We ran r²SCAN on a HgZn3S3Se(11-20) slab [R3m, #160] (film 5.9 angstroms in thickness) and found that its E_vac − E_VBM is 6.08 eV.
We ran r²SCAN on the indium gallium aluminum antimonide InGa2AlSb4 [P-42m, #111] and found that its lattice parameter a is 6.245 Å and its cell length c is 6.259 Å.